Computed values

F$_{8}$K$_{2}$Ru (C2/m) was studied in hybrid DFT (HSE06), where its calculated energy gap equals 3.5 eV.
Within hybrid DFT (HSE06), bismuth(III) oxide (Pm) is found to have a calculated energy gap of 2.8 eV. Experiment gives Bi2O3 (α, monoclinic, P21/c) a band gap of 2.8 eV.
C12H12CuN10O6 (P-1) was studied in hybrid DFT (HSE06), where its calculated energy gap equals 3.9 eV.
BiCl$_{6}$CuTl (C2) was studied in hybrid DFT (HSE06), where its calculated energy gap equals 2.2 eV.
Within hybrid DFT (HSE06), B$_{14}$FeMg (Imma) is found to have a calculated energy gap of 1.5 eV.
Within hybrid DFT (HSE06), K3Co2PaO6 (C2/m) is found to have a calculated energy gap of 4.0 eV.
Ag$_{5}$Cl$_{8}$Na (I$\bar{4}$) was studied in hybrid DFT (HSE06), where its calculated energy gap equals 0.0 eV.
Within DFT (r2SCAN), InSn$_{5}$ (Cmmm) is found to have a calculated energy gap of 0.0 eV.
Within hybrid DFT (HSE06), C$_{6}$H$_{18}$Mn$_{2}$O$_{16}$ (P$\bar{1}$) is found to have a calculated energy gap of 4.9 eV.
Fe6NiRh (Cmmm) was studied in DFT (r2SCAN), where its calculated energy gap equals 0.0 eV.
C$_{14}$H$_{14}$O$_{2}$ (P$\bar{1}$) was studied in hybrid DFT (HSE06), where its calculated energy gap equals 4.8 eV.
Within hybrid DFT (HSE06), GeLi$_{2}$O$_{5}$V (P4/nmm) is found to have a calculated energy gap of 3.7 eV.